DFT results

1. KClO3 (R3m): GGA-PBE ΔE_f -0.72 eV atom⁻¹ [lab value: KClO3 (monoclinic, P21/m): formation enthalpy -93.5 kcal/mol, or -0.8109 eV/atom (298 K)]
2. BaNpO3 (Pnma): r²SCAN ΔE_f -3.43 eV atom⁻¹
3. Fe2Si2Sr (I4/mmm): r²SCAN ΔE_f -0.25 eV atom⁻¹
4. thallium(III) oxyfluoride (Pbcm): r²SCAN calculated density 9.49 g/cm^3, atomization energy per atom 3.28 eV atom⁻¹ [lab value: TlOF (cubic, I213): density 9.9 g/cm³]
5. montroydite (HgO) (Pnma): r²SCAN magnetic moment 0.00 μB/atom
6. Ba4MgO11Zr3 (Amm2): r²SCAN magnetic moment 0.00 μB/atom
7. RbVI3 (P63/mmc): r2SCAN+U calculated density 4.38 g/cm^3, energy relative to competing phases 9 meV atom⁻¹
8. FePd3S6Tl2 (P-3m1): r²SCAN calculated density 6.37 g/cm^3, energy relative to competing phases 31 meV atom⁻¹, atomization energy per atom 3.71 eV atom⁻¹
9. BHoS3 (P6_3/m): HSE (remark: 4f levels left out) theoretical energy band gap 2.84 eV
10. lutetium oxyhydroxide (P2_1/m): r2SCAN+D4 magnetic moment 0.00 μB/atom
11. BRh3Sn (P4/mbm): GGA-PBE ΔE_f -0.43 eV atom⁻¹
12. Ti6RuCu3 (P4/mmm): r2SCAN+rVV10 calculated density 6.49 g/cm^3, energy relative to competing phases 52 meV atom⁻¹, atomization energy per atom 5.07 eV atom⁻¹, electronic density of states at the Fermi level N(E_F) 0.95 per eV per atom
13. Ga3Mg (Pm-3m): GGA-PBE volume per atom 18.8 A^3/atom
14. Pd3Bi (P63/mmc): r²SCAN theoretical energy band gap 0.00 eV
15. CsCuCl3 (P212121): r2SCAN+rVV10 ΔE_f -1.40 eV atom⁻¹
16. Si (P6122), gap: HSE06, wavelength: 589, thickness: 500: r2SCAN with independent particles and HSE06's gap electronic contribution to the relative permittivity at the independent-particle level 10.04 [lab value: Si (diamond, Fd-3m): electronic permittivity 11.9 (298 K)]
17. CdFO3P (R-3): r2SCAN+rVV10 shear modulus μ 23 GPa, elastic modulus 56 GPa
18. FeBrF (Cm): r2SCAN+rVV10 maximum local moment m_max 3.31 Bohr magnetons, magnetic polarization J 0.82 T, energetic preference for ferromagnetism over the lowest-lying alternative ordering 1 meV per magnetic atom
19. Cl4F5Gd6N3 (P-4m2): r²SCAN theoretical direct gap E_g^dir 2.60 eV
20. L12 Co3Ti (Pm-3m), nonmagnetic calculation: r²SCAN ΔE_f -0.06 eV atom⁻¹
21. Na2S3Sn (Cc): GGA-PBEsol magnetic moment 0.00 μB/atom
22. F6HfNaRb (P4/nmm): r²SCAN calculated density 4.18 g/cm^3, atomization energy per atom 5.17 eV atom⁻¹
23. CrFe4Si3 (Im-3m): GGA-PBE calculated density 6.97 g/cm^3, energy relative to competing phases 25 meV atom⁻¹, atomization energy per atom 5.07 eV atom⁻¹
24. Au2Cs3F9 (C2/m): r²SCAN volume per atom 20.4 A^3/atom